Relaxed structures from a DFT study of interstitial Si at the Si core of the 90° Shockley partial in SiC (F-43m)

They can include metastable forms and reference structures, such as a clean host or a free molecule. Learned potentials proposed many of the starting structures, and made any amorphous part.

The defect in the dipole's cell (C288Si289), relaxed in r2SCAN:
577
Lattice="15.0888 -15.1411 0.0158 16.9147 15.1411 -0.0209 0 0 12.3218" pbc="T T T"
C 12.058 -10.417 0.01
C 13.826 -7.883 0.009
C 19.141 -7.874 0.006
Si 15.611 -7.254 0.006
Si 20.909 -7.257 0.007
Si 10.243 -7.239 0.012
C 15.648 -5.364 0.008
C 20.929 -5.384 0.01
C 10.272 -5.315 0.011
Si 22.7 -4.786 0.024
Si 6.598 -4.702 0.006
Si 12.095 -4.709 0.012
Si 17.436 -4.736 0.005
C 22.753 -2.902 0.024
C 27.84 -2.918 0.004
C 12.216 -2.816 0.006
C 17.544 -2.847 0.002
Si 14.045 -2.197 0.006
C 14.293 -0.311 0.011
C 16.282 2.21 0
C 27.271 2.152 0.001
C 11.064 2.331 -0.004
Si 18.084 2.84 -0.005
Si 12.821 2.892 0.004
C 18.155 4.73 0
C 23.553 4.672 0.025
C 12.865 4.761 0.007
Si 19.952 5.349 0.004
Si 25.359 5.314 -0.003
Si 14.629 5.375 0.003
C 19.966 7.247 0.001
C 9.341 7.25 -0.003
C 14.633 7.252 0.005
Si 11.105 7.857 0.02
Si 16.396 7.883 -0.002
Si 21.757 7.879 0.006
C 11.08 9.717 0.046
C 16.353 9.768 -0.009
C 21.727 9.783 -0.008
Si 12.825 10.356 0.004
Si 18.115 10.402 -0.014
Si 23.548 2.749 0.062
Si 24.522 -2.325 0.169
Si 10.86 0.487 0.166
C 25.056 -0.503 0.602
Si 8.63 0.572 1.038
C 26.589 -0.495 1.312
Si 5.461 -2.094 1.366
C 8.48 2.396 1.425
C 13.054 -12.937 1.54
Si 14.816 -12.296 1.541
C 14.741 -10.406 1.545
C 20.042 -10.387 1.533
Si 16.508 -9.77 1.542
C 16.493 -7.884 1.545
C 21.78 -7.892 1.545
Si 7.558 -7.271 1.54
Si 18.264 -7.254 1.545
C 7.566 -5.365 1.519
C 18.294 -5.371 1.546
Si 20.068 -4.755 1.548
Si 14.776 -4.729 1.55
Si 9.368 -4.638 1.536
C 20.151 -2.871 1.541
C 3.743 -2.835 1.51
C 9.471 -2.656 1.475
Si 16.704 -2.205 1.54
Si 11.363 -2.139 1.53
C 22.172 -0.385 1.488
C 16.947 -0.32 1.523
C 5.22 -0.227 1.465
Si 18.768 0.308 1.497
Si 30.171 0.31 1.503
Si 3.434 0.355 1.504
C 3.262 2.238 1.515
C 13.652 2.227 1.545
C 18.965 2.194 1.527
Si 26.272 2.72 1.548
Si 20.798 2.797 1.532
Si 5.007 2.876 1.508
Si 15.431 2.851 1.542
Si 10.219 2.975 1.519
C 15.497 4.736 1.543
C 20.847 4.698 1.541
C 26.248 4.656 1.536
C 10.233 4.818 1.539
Si 6.707 5.388 1.52
Si 11.998 5.394 1.547
Si 17.275 5.363 1.54
C 22.667 7.231 1.546
C 17.285 7.253 1.539
Si 13.75 7.877 1.547
Si 19.064 7.878 1.539
C 13.711 9.752 1.547
C 19.026 9.774 1.53
Si 15.459 10.395 1.533
Si 20.804 10.408 1.527
C 15.361 12.28 1.518
Si 17.097 12.929 1.512
C 16.884 14.821 1.504
Si 11.133 -9.807 1.551
C 11.133 -7.888 1.551
Si 12.932 -7.254 1.55
Si 23.547 -7.292 1.552
C 12.97 -5.352 1.554
C 23.541 -5.445 1.559
Si 25.29 -4.837 1.625
C 14.89 -2.837 1.55
Si 21.925 -2.274 1.553
Si 26.962 -2.33 1.552
C 11.736 -0.277 1.605
Si 13.499 0.339 1.566
Si 22.656 5.313 1.564
C 11.993 7.253 1.556
C 25.26 -2.995 1.713
C 24.387 2.101 1.654
Si 23.921 0.228 1.866
C 7.9 -0.082 2.582
C 29.275 -0.338 3.002
Si 21.343 0.265 3.018
Si 27.401 0.261 2.958
Si 6.131 0.373 2.993
C 5.884 2.256 3.042
Si 7.618 2.882 3.023
Si 14.459 12.916 3.05
C 15.72 -12.926 3.078
Si 17.469 -12.281 3.075
C 12.053 -10.425 3.086
C 17.399 -10.4 3.08
Si 13.836 -9.783 3.084
Si 19.158 -9.77 3.075
C 8.446 -7.905 3.097
C 13.825 -7.887 3.087
C 19.136 -7.895 3.082
Si 15.609 -7.256 3.085
Si 20.898 -7.278 3.082
Si 10.236 -7.237 3.09
C 15.648 -5.366 3.088
C 20.904 -5.42 3.086
C 10.259 -5.303 3.088
Si 6.633 -4.895 3.105
Si 22.669 -4.847 3.092
Si 12.086 -4.702 3.094
Si 17.434 -4.736 3.085
C 22.675 -3.022 3.089
C 27.844 -2.903 3.099
C 12.185 -2.804 3.101
C 17.54 -2.849 3.082
Si 6.702 -2.687 3.089
Si 2.851 -2.195 3.075
Si 14.04 -2.189 3.094
Si 19.329 -2.225 3.078
Si 8.823 -2.034 3.138
C 2.63 -0.302 3.059
C 14.322 -0.307 3.101
C 19.55 -0.338 3.057
Si 0.825 0.323 3.057
Si 16.12 0.322 3.08
Si 10.911 0.416 3.122
C 16.292 2.21 3.078
C 21.661 2.15 3.095
C 27.246 2.158 3.061
C 11.038 2.294 3.071
Si 18.09 2.834 3.073
Si 29.034 2.817 3.055
Si 12.812 2.881 3.081
C 18.155 4.723 3.077
C 23.548 4.669 3.127
C 7.597 4.763 3.058
C 12.861 4.755 3.087
Si 19.949 5.337 3.081
Si 25.357 5.313 3.085
Si 9.347 5.404 3.073
Si 14.629 5.372 3.083
C 19.957 7.23 3.079
C 9.338 7.256 3.083
C 14.632 7.251 3.085
Si 11.108 7.851 3.102
Si 16.397 7.884 3.079
Si 21.744 7.852 3.083
C 11.089 9.702 3.129
C 21.708 9.743 3.071
C 16.356 9.77 3.074
Si 12.825 10.36 3.092
Si 18.119 10.404 3.069
C 18.013 12.295 3.056
Si 23.535 2.749 3.184
Si 24.355 -2.35 3.266
C 9.185 -0.248 3.386
C 23.844 -0.517 3.729
C 22.306 -0.505 4.404
C 26.732 -0.383 4.543
C 13.041 -12.94 4.615
Si 14.811 -12.3 4.616
C 14.737 -10.41 4.623
C 20.047 -10.387 4.614
Si 11.152 -9.787 4.629
Si 16.506 -9.773 4.619
C 11.143 -7.879 4.628
C 16.49 -7.887 4.624
C 21.782 -7.886 4.621
Si 12.937 -7.25 4.628
Si 18.261 -7.257 4.619
Si 23.548 -7.281 4.638
C 12.975 -5.352 4.63
C 18.289 -5.378 4.624
C 23.543 -5.428 4.645
Si 20.061 -4.768 4.623
Si 14.779 -4.729 4.628
C 20.137 -2.895 4.621
C 3.745 -2.834 4.646
C 14.895 -2.839 4.631
Si 21.907 -2.331 4.611
Si 26.956 -2.273 4.628
Si 16.706 -2.205 4.624
C 16.945 -0.319 4.623
C 5.267 -0.225 4.605
Si 13.493 0.339 4.645
Si 18.747 0.312 4.604
Si 30.151 0.308 4.56
Si 3.466 0.357 4.594
C 3.271 2.238 4.597
C 13.655 2.229 4.623
C 18.952 2.2 4.618
C 8.471 2.342 4.624
Si 20.778 2.811 4.621
Si 26.342 2.799 4.634
Si 5.014 2.875 4.586
Si 15.437 2.851 4.618
Si 10.228 2.964 4.614
C 15.5 4.738 4.623
C 20.839 4.707 4.627
C 26.283 4.699 4.622
C 10.23 4.807 4.616
Si 6.709 5.392 4.591
Si 12 5.392 4.628
Si 17.279 5.363 4.619
C 22.662 7.233 4.632
C 11.992 7.25 4.64
C 17.287 7.253 4.62
Si 13.752 7.875 4.627
Si 19.066 7.878 4.618
C 13.715 9.746 4.626
C 19.028 9.774 4.611
Si 15.46 10.398 4.612
Si 20.807 10.408 4.612
C 15.362 12.286 4.596
Si 17.1 12.931 4.593
C 16.886 14.824 4.566
Si 7.557 -7.284 4.66
C 7.57 -5.388 4.676
Si 25.299 -4.825 4.683
Si 9.381 -4.698 4.66
C 25.275 -2.975 4.738
C 9.5 -2.781 4.724
Si 11.363 -2.16 4.684
C 11.696 -0.273 4.674
C 24.559 2.135 4.739
Si 22.648 5.322 4.65
Si 5.465 -2.103 4.792
Si 8.769 0.556 4.937
Si 24.988 0.255 4.95
Si 21.515 0.255 6.049
Si 19.154 -9.749 6.145
C 2.637 -0.304 6.142
C 19.637 -0.341 6.104
C 29.358 -0.341 6.114
Si 0.819 0.324 6.135
Si 27.566 0.26 6.075
C 21.693 2.151 6.138
C 5.888 2.275 6.146
Si 29.046 2.827 6.148
Si 7.59 2.971 6.133
C 7.584 4.812 6.143
C 18.003 12.298 6.148
Si 14.464 12.907 6.137
C 15.715 -12.926 6.154
Si 17.465 -12.283 6.15
C 12.057 -10.418 6.169
C 17.399 -10.397 6.156
Si 13.839 -9.779 6.166
C 8.455 -7.919 6.195
C 13.826 -7.884 6.169
C 19.141 -7.874 6.155
Si 10.249 -7.261 6.179
Si 15.61 -7.254 6.166
Si 20.907 -7.254 6.159
C 10.286 -5.357 6.181
C 15.648 -5.364 6.17
C 20.928 -5.381 6.166
Si 22.699 -4.786 6.183
Si 6.598 -4.719 6.18
Si 12.1 -4.723 6.179
Si 17.435 -4.735 6.165
C 22.752 -2.901 6.184
C 27.84 -2.916 6.165
C 6.517 -2.824 6.236
C 12.234 -2.828 6.193
C 17.544 -2.846 6.165
Si 2.836 -2.199 6.174
Si 8.327 -2.182 6.162
Si 14.056 -2.198 6.179
Si 19.341 -2.222 6.154
C 7.765 -0.318 6.178
C 14.315 -0.312 6.178
Si 16.107 0.323 6.161
Si 6.039 0.391 6.162
Si 10.942 0.531 6.204
C 16.287 2.212 6.162
C 27.271 2.152 6.162
C 11.095 2.373 6.162
Si 23.547 2.747 6.226
Si 18.087 2.841 6.157
Si 12.848 2.913 6.165
C 18.157 4.731 6.162
C 23.552 4.669 6.191
C 12.876 4.775 6.168
Si 19.953 5.349 6.165
Si 25.359 5.309 6.172
Si 9.35 5.406 6.156
Si 14.638 5.383 6.164
C 19.966 7.247 6.162
C 9.342 7.254 6.163
C 14.638 7.259 6.167
Si 11.106 7.86 6.182
Si 16.401 7.888 6.16
Si 21.756 7.875 6.165
C 11.08 9.719 6.209
C 16.358 9.774 6.155
C 21.727 9.78 6.155
Si 12.826 10.357 6.165
Si 18.12 10.407 6.151
Si 24.521 -2.325 6.329
C 25.056 -0.502 6.763
C 26.588 -0.495 7.471
Si 8.723 0.514 7.49
C 13.055 -12.937 7.698
Si 14.817 -12.296 7.698
C 14.741 -10.407 7.703
C 20.029 -10.354 7.683
Si 11.137 -9.813 7.716
Si 16.509 -9.771 7.699
C 11.139 -7.899 7.72
C 16.494 -7.885 7.703
C 21.774 -7.869 7.7
Si 12.935 -7.259 7.715
Si 18.264 -7.252 7.7
Si 23.546 -7.285 7.714
Si 7.551 -7.248 7.725
C 12.975 -5.357 7.722
C 18.295 -5.371 7.703
C 23.541 -5.441 7.721
C 7.555 -5.314 7.717
Si 20.068 -4.753 7.706
Si 9.375 -4.684 7.692
Si 14.78 -4.731 7.714
C 20.152 -2.87 7.701
C 3.81 -2.815 7.712
C 9.417 -2.757 7.655
C 14.896 -2.838 7.721
Si 21.926 -2.273 7.714
Si 26.961 -2.33 7.712
Si 11.335 -2.159 7.695
Si 16.707 -2.207 7.707
Si 5.6 -2.144 7.746
C 22.173 -0.385 7.65
C 5.284 -0.252 7.728
C 11.699 -0.28 7.724
C 16.944 -0.32 7.695
Si 3.458 0.345 7.696
Si 13.487 0.337 7.71
Si 18.767 0.309 7.663
Si 30.172 0.311 7.657
C 3.257 2.234 7.675
C 13.654 2.225 7.706
C 18.965 2.197 7.691
C 8.46 2.334 7.655
Si 26.274 2.718 7.712
Si 20.799 2.801 7.695
Si 4.974 2.922 7.662
Si 15.434 2.851 7.704
Si 10.222 2.956 7.7
C 15.499 4.737 7.705
C 20.849 4.705 7.704
C 26.251 4.65 7.704
C 10.224 4.801 7.704
Si 22.658 5.321 7.728
Si 6.692 5.422 7.672
Si 11.996 5.387 7.708
Si 17.279 5.367 7.702
C 11.989 7.247 7.719
C 22.669 7.245 7.71
C 17.291 7.258 7.701
Si 13.749 7.875 7.708
Si 19.071 7.888 7.699
C 13.71 9.75 7.708
C 19.036 9.785 7.693
Si 15.458 10.395 7.695
Si 20.816 10.428 7.693
C 15.357 12.28 7.681
Si 17.091 12.93 7.678
C 16.886 14.822 7.652
Si 25.29 -4.835 7.786
C 24.387 2.1 7.817
C 25.26 -2.994 7.874
Si 23.921 0.228 8.028
C 9.133 -0.287 9.1
Si 27.401 0.26 9.117
C 15.711 -12.925 9.237
Si 17.459 -12.282 9.236
C 17.394 -10.399 9.239
Si 13.838 -9.784 9.246
Si 19.146 -9.752 9.235
C 19.131 -7.883 9.241
Si 15.613 -7.258 9.247
Si 20.893 -7.264 9.241
C 20.903 -5.41 9.246
Si 17.438 -4.738 9.247
C 17.545 -2.851 9.246
C 6.646 -2.663 9.247
Si 2.848 -2.198 9.236
Si 19.332 -2.226 9.241
Si 8.603 -2.121 9.216
C 2.593 -0.306 9.214
C 19.551 -0.338 9.22
C 29.273 -0.338 9.158
Si 0.805 0.323 9.211
Si 16.098 0.323 9.245
Si 21.344 0.266 9.18
C 11.026 2.244 9.232
C 16.287 2.211 9.241
C 27.248 2.156 9.222
C 5.815 2.377 9.207
Si 18.091 2.839 9.235
Si 29.035 2.815 9.216
Si 12.8 2.86 9.244
Si 7.567 2.982 9.186
C 12.85 4.738 9.247
C 18.162 4.733 9.239
C 7.576 4.825 9.204
Si 25.358 5.318 9.248
Si 9.344 5.409 9.239
Si 14.622 5.364 9.244
Si 19.96 5.355 9.243
C 14.629 7.244 9.246
C 9.339 7.259 9.245
C 19.978 7.262 9.239
Si 16.396 7.881 9.241
Si 21.774 7.902 9.245
C 16.355 9.768 9.235
C 21.762 9.828 9.234
Si 18.118 10.405 9.23
C 18.009 12.293 9.216
Si 14.453 12.915 9.21
C 12.056 -10.427 9.25
C 8.449 -7.895 9.26
C 13.829 -7.889 9.251
Si 10.243 -7.239 9.255
C 15.652 -5.368 9.25
C 10.263 -5.311 9.253
Si 22.669 -4.842 9.254
Si 12.085 -4.704 9.257
Si 6.655 -4.643 9.255
C 22.676 -3.018 9.25
C 27.839 -2.904 9.259
C 12.167 -2.799 9.265
Si 14.028 -2.192 9.257
C 14.272 -0.306 9.27
Si 10.882 0.359 9.275
Si 5.982 0.524 9.303
C 21.662 2.153 9.257
Si 23.537 2.752 9.345
C 23.55 4.675 9.289
Si 11.107 7.85 9.264
C 11.088 9.701 9.29
Si 12.823 10.358 9.253
Si 24.356 -2.348 9.427
C 23.845 -0.516 9.891
Si 8.076 0.54 10.351
C 22.308 -0.504 10.565
Si 5.57 -2.141 10.742
C 26.733 -0.383 10.704
Si 30.142 0.307 10.719
C 8.433 2.339 10.695
Si 17.086 12.929 10.747
C 16.866 14.822 10.722
C 13.038 -12.941 10.777
Si 14.807 -12.3 10.779
C 14.737 -10.41 10.786
C 20.026 -10.351 10.783
Si 11.154 -9.785 10.791
Si 16.506 -9.773 10.783
C 11.145 -7.874 10.793
C 16.492 -7.888 10.787
C 21.775 -7.866 10.781
Si 18.262 -7.257 10.786
Si 23.546 -7.277 10.8
Si 7.549 -7.242 10.797
Si 12.939 -7.248 10.79
C 18.291 -5.378 10.789
C 23.543 -5.425 10.806
C 7.553 -5.308 10.794
C 12.976 -5.349 10.791
Si 20.063 -4.768 10.788
Si 25.299 -4.825 10.844
Si 9.365 -4.664 10.803
Si 14.78 -4.729 10.789
C 20.14 -2.895 10.784
C 3.793 -2.828 10.768
C 14.894 -2.839 10.787
C 9.404 -2.733 10.81
Si 21.909 -2.33 10.773
Si 26.955 -2.274 10.79
Si 11.3 -2.152 10.827
Si 16.704 -2.207 10.783
C 5.134 -0.272 10.755
C 16.934 -0.32 10.781
Si 3.39 0.339 10.764
Si 13.431 0.342 10.821
Si 18.742 0.313 10.763
C 3.248 2.235 10.764
C 13.64 2.222 10.787
C 18.951 2.202 10.778
Si 15.427 2.846 10.781
Si 20.779 2.815 10.781
Si 26.344 2.799 10.793
Si 4.969 2.926 10.761
Si 10.194 2.907 10.764
C 15.495 4.733 10.783
C 20.842 4.716 10.787
C 26.287 4.699 10.779
C 10.216 4.771 10.773
Si 22.651 5.335 10.809
Si 6.692 5.422 10.754
Si 11.985 5.372 10.79
Si 17.277 5.363 10.78
C 11.986 7.237 10.8
C 17.289 7.253 10.78
C 22.667 7.253 10.79
Si 13.746 7.866 10.787
Si 19.07 7.883 10.779
C 13.71 9.739 10.786
C 19.032 9.778 10.77
Si 15.455 10.393 10.772
Si 20.81 10.422 10.77
C 15.352 12.282 10.753
C 25.275 -2.975 10.899
C 11.572 -0.265 10.877
C 24.561 2.136 10.899
Si 24.989 0.255 11.111
C 7.758 -0.262 11.979
Si 21.516 0.256 12.207
Si 27.566 0.26 12.238
Si 5.998 0.386 12.239
Si 7.587 2.974 12.243
C 15.707 -12.926 12.319
Si 17.457 -12.279 12.319
C 17.396 -10.395 12.323
Si 13.839 -9.779 12.329
Si 19.153 -9.749 12.326
C 8.454 -7.909 12.327
C 6.511 -2.804 12.254
Si 2.821 -2.202 12.299
Si 19.34 -2.223 12.315
Si 8.306 -2.094 12.268
C 2.575 -0.309 12.306
C 19.636 -0.341 12.262
C 29.357 -0.341 12.279
Si 0.788 0.321 12.298
Si 16.095 0.323 12.317
C 21.693 2.152 12.297
C 5.878 2.277 12.269
Si 29.045 2.827 12.311
C 7.576 4.818 12.28
Si 9.347 5.399 12.311
C 17.993 12.29 12.285
Si 14.463 12.906 12.298
